First-principles data

BaAu2 in P6/mmm was studied in HSE06, where its lowest optical phonon frequency at Γ (imaginary shown as negative) equals 47.25 cm⁻¹.
yttrium zinc platinum germanide (YZnPtGe2) in F222, No. 22 was studied in PBEsol, where its atomic volume equals 17.6 Å^3/atom.
Within PET-OMat-S (machine-learned potential), Cd3HgZn2S6 in P3m1 is found to have a C44 of 18.77 GPa, a Poisson's ratio ν_H in the Hill approximation of 0.333, a longitudinal wave speed c_L in a polycrystal of 4.140 km s⁻¹, an aggregate shear-wave velocity V_S of 2.074 km s⁻¹ and a Debye temperature from elastic constants of 239.4 K.
Within r2SCAN, In3P2As in P-4m2, No. 115 is found to have a formation enthalpy of -0.38 eV per atom.